DFT results

| Crystal | Symmetry | Case | Functional | Remark | Result |
|---|---|---|---|---|---|
| diamond cubic Si | Fd-3m | complex of a Si vacancy and a Si vacancy, charge -1, spin 1/2, about Cs symmetry, nucleus: Si with 4 Si at 2.36 to 2.37 Å, 3.9 Å from the atom with the most spin, mean of 2 alike | r2SCAN on HSE06 geometries | the ground state is unsure; may not be the lowest state of this charge; may be spin-contaminated; not the lowest state that a search found; the isotropic part lacks core polarization | isotropic hyperfine constant a(²⁹Si) -23.5 MHz; anisotropic part b of the silicon-29 hyperfine interaction (where A∥ = a + 2b) -3.43 MHz |
| amorphous SiO2 with one OH group to six Si (modelled as Si36O75H6) | - | one HF molecule | transition-state theory on rev-vdW-DF2 on r2SCAN+rVV10 geometries | not checked against measurements; the glass is a bond-switching model; uncertain by an order of magnitude or more; a real film may be far more permeable; in some cells a lower path may be missing | 5-cell median of log₁₀ permeability at 200 °C in the dilute limit, with permeability in mol·m/(m²·s·Pa) -17.4; 5-cell median of log₁₀ permeability at 400 °C in the dilute limit, with permeability in mol·m/(m²·s·Pa) -16.7 |
| dissociation AlH2(Me-amd)* → AlH2* + Me-amd* on the Al/Ni-terminated NiAl(110) surface | - | Me-amd: N,N'-dimethylacetamidinate | RPBE//rev-vdW-DF2 | - | intrinsic activation energy of the surface step, from the adsorbed reactant 1.38 eV; TS energy vs. gas-phase reactant 0.06 eV |
| hydroxylated α-Al2O3(0001), with 15.3 bridging OH per nm² | - | O atom (in C2H6AlO3; bonded to 2 O) of the adsorbed product of the step O-AlMe2* + O3 → O-AlMe(CH2-OOOH)* (earlier: AlMe3 monomer binds at O-H and loses Me as CH4), coverage 0.73 per nm² | r2SCAN on r2SCAN+rVV10 geometries | the product may have lower forms | O Bader charge (ground state) -0.07 e |
| W2C | P-31m | neutral W vacancy, rich limits set by the pure elements or spontaneous vacancies, ignoring other compounds | PBEsol on r2SCAN geometries | not checked against measurements | formation energy under W-rich conditions 1.87 eV; formation energy under C-rich conditions 1.76 eV |
| rutile modification of TiO2 | - | (100) film clamped to the lattice of IrO2, space group Pnn2 | DD-PBE0 on r2SCAN+rVV10 geometries | not checked against measurements | calculated band-gap energy 3.35 eV |
| Si-Si bond breaking by HF in the presence of H3O⁺ in water for silicon modeled as a SiH(SiH3)2-SiH3 cluster | - | associative mechanism, 3 additional explicit waters, preformed etchant complex at 1 mol/L | PBE0-D3(BJ)/SMD//B3LYP-D4 | this method missed its lab check; the change with temperature is unreliable | log10 k (Eyring, per bond, k in s⁻¹, 80 °C, 1 M preassociated etchant) -11.4 |
| InGaZnO4 (amorphous, low density, 5.53 g/cm³) | - | Zn atom (neighbours O at 2.00, 2.05, 2.12, 2.19 and 2.33 Å; H at 1.67 Å; nearest metal Ga at 2.82 Å; 1.67 Å from the defect) at interstitial H (charge -1; as H on metal; nearest metals Zn at 1.7 Å, Ga at 1.8 Å, Zn at 2.2 Å, Ga at 2.9 Å and Ga at 3.1 Å) | LAK on r2SCAN geometries | such values missed their lab check; a learned potential made the glass; usually not the lowest form at this charge; the sign means little, as η is near 1 | nuclear quadrupole coupling constant C_Q of ⁶⁷Zn 14.7 MHz; EFG asymmetry parameter η 0.96 |
| (CH3)2NNH2* → CH3N(CH2)NH2* + H* on EtCp-precovered Ru(0001) (1.9 EtCp/nm²) | - | periodic surface cell of 1.59 square nanometres | harmonic transition-state theory on RPBE//rev-vdW-DF2 | may be too fast, as any rise to the separated fragments isn't counted; the reactant is unbound in this method, so this means little | log10 k_fwd (s⁻¹) at 200 °C 2.5; log10 k_fwd (s⁻¹) at 300 °C 4.2; log10 k_fwd (s⁻¹) at 400 °C 5.4 |
| hexagonal GaN | - | complex of the F interstitial and Si incorporated on the Ga sublattice, q = 0 | r²SCAN | such values missed their lab check, which had only other elements | Ga 2p ΔBE (initial state, defective minus perfect crystal, 2-atom average at 2.5 Å from the defect center) 0.03 eV; Ga 2p ΔBE (initial state, defective minus perfect crystal, 2-atom average at 2.7 Å from the defect center) 0.18 eV; Ga 2p ΔBE (initial state, defective minus perfect crystal, 2-atom average at 3.4 Å from the defect center) 0.04 eV; initial-state Ga 2p BE shift vs. pristine bulk (one atom, 3.5 Å from defect center) -0.01 eV; Ga 2p ΔBE (initial state, defective minus perfect crystal, 2-atom average at 4.8 Å from the defect center) -0.18 eV |
| YRhB4 | Pbam | r2SCAN structure, axes c < a < b | PBEsol | - | ρ₀λ product along a (constant mean free path approximation) 22.2 ×10⁻¹⁶ Ω m²; ρ₀λ product along b (constant mean free path approximation) 19.0 ×10⁻¹⁶ Ω m²; c-axis ρ₀λ figure of merit in the constant-mean-free-path approximation 32.3 ×10⁻¹⁶ Ω m²; ρ·λ (constant-MFP model, with ρ taken as 3/Tr σ) 23.3 ×10⁻¹⁶ Ω m² |
| gas-phase dissociation MoCp(CO)3⁻ → Mo(CO)3 + Cp⁻ | - | - | ωB97M-V//ωB97X-D3(BJ) | not checked against measurements; may be wrong, to judge by measurements | 0 K dissociation energy 4.59 eV |
| cubic MgO | Fm-3m | sheared along [1-10] on (111), cell otherwise free to relax | RPBE | - | true shear stress at a shear strain of 1.4% 1.30 GPa; true shear stress at a shear strain of 3.5% 3.22 GPa; true shear stress at a shear strain of 7% 6.24 GPa; true shear stress at a shear strain of 10.5% 8.87 GPa; true shear stress at a shear strain of 14% 11.0 GPa |
| tetragonal GeSi3 | P-4m2 | Sr incorporated on the Si sublattice, at the 2g position of the ordered alloy, a site surrounded by 2 Si and 2 Ge atoms at 2.38 Å on average | HSE06 | a charge may not be stable; this method missed its lab check | acceptor ionization energy (0/−1) 0.63 eV; (0/−1) thermodynamic transition level below the conduction band edge 0.29 eV; (−1/−2) thermodynamic transition level above the valence band edge 0.86 eV; (−1/−2) thermodynamic transition level below the conduction band edge 0.07 eV |
| hexagonal wurtzite ZnO(0001) surface hydroxylated with 5.6 bridge-bonded OH per nm² | - | reaction O-H* + GaMe3 → O-GaMe2* + CH4 (first ligand exchange), 1.08 nm² simulation cell | RPBE//r2SCAN+rVV10 | r2SCAN+rVV10 missed its lab check on barriers; a more strongly bound state lies off this path; the polar slab has an unscreened field | forward reaction barrier from the adsorbed state 0.74 eV |
| MoO2Cl(ads) on Mo(111) | - | - | detailed balance with unit sticking on RPBE//rev-vdW-DF2 | the same calculation in rev-vdW-DF2 missed its lab check on binding energies | desorption rate constant at 200 °C, log10(k/s⁻¹) -36.8; desorption rate constant at 300 °C, log10(k/s⁻¹) -27.0; desorption rate constant at 400 °C, log10(k/s⁻¹) -20.2 |
| an As dangling bond (backed by two Ga and one As) with added H near the interface of Al2O3 on As-terminated GaAs(001) | - | 1.2 Å into the GaAs from interface 2, the lower As-terminated (001) face of GaAs against Al2O3 | r²SCAN | one site in one model; a lower structure may be missing; not checked against measurements | reaction energy ΔE of passivation by atom exchange with H2 molecules, for a Fermi level in the middle of the GaAs band gap (ΔE < 0 if exothermic) 0.50 eV |
| the gas-phase dissociative electron attachment e⁻ + SnH2(NHMe2) → SnH(NHMe2)⁻ (as loosely held pieces) + H | - | - | CCSD(T)//ωB97X-D3(BJ) | not checked against measurements | thermochemical threshold Eth(0 K) 2.19 eV |
| amorphous In-Ga-Zn oxide (In:Ga:Zn = 1:1:2) | - | O atom (bonded to 1 In, 1 Ga and 1 Zn at 1.83 to 2.07 Å), defect-free, quenched sample 3 | HSE06 on r2SCAN geometries | such values missed their lab check; a learned potential made the glass | C_Q(¹⁷O) 5.40 MHz |
| m-HfO2 | - | Ir incorporated on the Hf sublattice, ground-state structure at each charge state q | r²SCAN | the spin is unsure; not checked against measurements | relaxation volume in charge state +1 with the Fermi level at the valence band maximum -5.1 Å3; relaxation volume ΔV_rel of the +1 charge state, Fermi energy at the conduction band edge -4.3 Å3; dΔE_f/dε for (001) in-plane biaxial strain (positive in tension), q = +1, εF = 0 at the VBM 76 meV/%; dE_f/dε (uniaxial stress ∥ [100], tensile ε > 0, q = +1, EF = E_VBM) 42 meV/% |
| α-cristobalite SiO2 (101) with silanol number αOH = 4.9 nm⁻² (single silanols) | - | Nb atom (in C16H41N4Nb; bonded to 4 N, and to O of the surface) of reacted Nb(NtBu)(NEt2)3 (turned into C16H41N4Nb (with H2 from the slab, on O)), surface coverage 0.61 nm⁻² | HSE06 ΔSCF on r2SCAN+rVV10 geometries | its lab check passed, but had no case like this; its calibration, in a metal, may not carry over; other products may be lower; less sure for a transition metal in a compound | binding energy Eb of the niobium 3d5/2 level with respect to the vacuum level of the surface without adsorbates (calibrated to one measured line) 211.34 eV |
| Σ3 [1-10] asymmetric tilt CSL boundary joining the (11-1) and (-1-15) planes in diamond-cubic germanium | - | - | HSE06 | not checked against measurements; may depend on the cell's size | specific grain boundary energy 0.616 J/m² |
| reaction Sc(Me-amd)3* → Sc(Me-amd)2* + Me-amd* on Al/Sc-terminated Al3Sc(111) | - | Me-amd: N,N'-dimethylacetamidinate | optB88-vdW//rev-vdW-DF2 | this method puts whole depositions too far uphill | ΔEr (each adsorbed species calculated separately) -0.28 eV |
| silicon-doped tetragonal-phase HfO2 (P42/nmc), doping level 6.25% of cation sites | - | epitaxial constraint: polar phase (111), biaxial strain -1%, orientation of lowest energy for this phase, 1 SQS, Hf30Si2O64 | r²SCAN | the same calculation in r2SCAN+rVV10 missed its lab check; the tetragonal cell is distorted, and is tetragonal only on average; linear only in small fields; functionals disagree widely | mean strain-clamped static permittivity, electronic plus ionic 33.3; static permittivity normal to the film at fixed strain, with its fourfold axis at about 55° to the film's normal 33.8; lowest principal low-frequency permittivity at constant strain, electronic plus ionic 19.5; ε2^S (static, ε1^S ≤ ε2^S ≤ ε3^S, principal values) 31.0; greatest principal value of the static relative permittivity tensor at zero strain change 49.3 |